Simulation summary

AuNi8La3 (Cm) / hybrid DFT (HSE06) / density of states within about 0.4 eV of the Fermi energy 0.338 states/eV per atom
Zn11PdZr (P-1), neutral Pd-on-Zn antisite defect (next to 1 Pd, 9 Zn and 2 Zr), 26-site supercell / HSEsol / density of states within about 0.4 eV of the Fermi energy 0.283 states/eV per atom
MoN (P6_3/mmc) / r²SCAN+SOC / density of states within about 0.4 eV of the Fermi energy 0.385 states/eV per atom
ZnCu3Ca4 (Pmm2), neutral Zn vacancy, 32-site supercell / hybrid DFT (HSE06) / density of states within about 0.4 eV of the Fermi energy 0.509 states/eV per atom
Cu4Rh3 (I4/mmm), Ag-for-Rh substitution (next to 8 Cu and 4 Rh), dopant: Ag, 16.7% / vdW-DF-cx / density of states within about 0.4 eV of the Fermi energy 0.789 states/eV per atom
La4AgAl (P4/mmm), neutral La vacancy (next to 1 Ag, 4 Al and 9 La), 24-atom cell / BEEF-vdW / density of states within about 0.4 eV of the Fermi energy 1.183 states/eV per atom
Ta2ZrHfSe8 (Cm), Sb-for-Se substitution (site 6 of 8), 1 out of 16 / rVV10 / density of states within about 0.4 eV of the Fermi energy 0.407 states/eV per atom
Cu7Au6 (R-3m), Ag-for-Au substitution (16-fold site), 1 out of 24 / r²SCAN+SOC / density of states within about 0.4 eV of the Fermi energy 0.302 states/eV per atom
Ag2Au7 (P-31m) / hybrid DFT (HSE06) (remark: doubtful) / density of states within about 0.4 eV of the Fermi energy 0.285 states/eV per atom
Zn4ScLa3 (P4/mmm) / TM / density of states within about 0.4 eV of the Fermi energy 0.980 states/eV per atom
Au2NiMo (P4mm) / rev-vdW-DF2 (remark: doubtful: the cell's symmetry or starting geometry may have kept it from a lower structure) / density of states within about 0.4 eV of the Fermi energy 0.693 states/eV per atom
In3As2Sb (P-3m1), neutral Sb-on-As antisite defect, 24-site supercell / DFT (PBEsol) / density of states within about 0.4 eV of the Fermi energy 0.484 states/eV per atom
CrCo8 (I4/mmm), Rh substituting for Co (next to 11 Co and 1 Cr), 1 in 24 / DFT (PBEsol) (remark: doubtful) / density of states within about 0.4 eV of the Fermi energy 1.274 states/eV per atom / spin polarization ratio near the Fermi energy -42.68 % / net magnetic moment of the simulation cell (spin only) 25.24 Bohr magnetons / largest atomic spin magnetic moment 1.603 Bohr magnetons
Si3C (P-1), Mg-for-Si substitution (site 5 of 6), 1 out of 24 / DFT (PBEsol) / density of states within about 0.4 eV of the Fermi energy 0.177 states/eV per atom
Al5Sc4Ba (P4/mmm) / hybrid DFT (HSE06) / density of states within about 0.4 eV of the Fermi energy 0.440 states/eV per atom
ordered NbAs0.125P0.875 (Amm2), C-for-P substitution (site 3 of 5), 1 out of 14 / DFT (PBEsol) / density of states within about 0.4 eV of the Fermi energy 0.351 states/eV per atom
AlLa2SrO (P2/m), B-for-O substitution, 1 out of 6 / optB88-vdW / density of states within about 0.4 eV of the Fermi energy 0.670 states/eV per atom
Mg3Co4Si4 (I-43m), Cd substituting for Mg, 1 in 12 / DFT (r2SCAN) / density of states within about 0.4 eV of the Fermi energy 0.402 states/eV per atom
Ca2Rh3As (R-3m), Au substituting for Rh, 1 in 12 / DFT (PBEsol) / density of states within about 0.4 eV of the Fermi energy 0.516 states/eV per atom
Cr3Ca2O8 (C2/m), neutral Cr-on-Ca antisite defect, 26-site supercell / DFT (PBEsol) / density of states within about 0.4 eV of the Fermi energy 0.482 states/eV per atom / spin polarization ratio near the Fermi energy 99.97 % / net magnetic moment of the simulation cell (spin only) 16 Bohr magnetons / largest atomic spin magnetic moment 2.387 Bohr magnetons
In2Au3Pd4 (C2/m) / DFT (PBEsol) / density of states within about 0.4 eV of the Fermi energy 0.349 states/eV per atom
Ni3Pt3Fe2 (Pmmm) / DFT (r2SCAN) / density of states within about 0.4 eV of the Fermi energy 0.617 states/eV per atom / spin polarization ratio near the Fermi energy -58.75 % / largest atomic spin magnetic moment 3.434 Bohr magnetons
TaSi2 (P3_212), Ni-for-Ta substitution, 1 out of 9 / DFT (r2SCAN) / density of states within about 0.4 eV of the Fermi energy 0.296 states/eV per atom
D019 Ti3In (P63/mmc), Cu substituting for In, 16.7% Cu / HSE12s / density of states within about 0.4 eV of the Fermi energy 0.865 states/eV per atom
HfNbCSn (P-3m1) / HISS / density of states within about 0.4 eV of the Fermi energy 0.285 states/eV per atom
Al4PtNi (P4/mmm) / DFT (PBEsol) / density of states within about 0.4 eV of the Fermi energy 0.419 states/eV per atom
Mo3TiS4Se2Te2 (Cm) / r²SCAN+D3(BJ) / density of states within about 0.4 eV of the Fermi energy 0.424 states/eV per atom
PtRhFe4 (P2/m) / mBEEF / density of states within about 0.4 eV of the Fermi energy 0.683 states/eV per atom / spin polarization ratio near the Fermi energy -62.50 % / largest atomic spin magnetic moment 3.037 Bohr magnetons
Zr2S (P6_3/mmc), neutral Kr at an interstitial site, 24-site supercell / DFT (PBEsol) / density of states within about 0.4 eV of the Fermi energy 0.642 states/eV per atom
NbSi4C5 (I-4m2), neutral Si-on-Nb antisite defect, 50-site supercell / GFN1-xTB (tight binding) (remark: doubtful: the cells may differ in a second way, such as a distortion that only some of them made, so their differences needn't come from the stated change) / density of states within about 0.4 eV of the Fermi energy 0.260 states/eV per atom
Al6Cu3Sr2 (P31m), neutral N at an interstitial site, 33-site supercell / r²SCAN+rVV10 / density of states within about 0.4 eV of the Fermi energy 0.395 states/eV per atom
TaB (P21/m) / TPSS / density of states within about 0.4 eV of the Fermi energy 0.217 states/eV per atom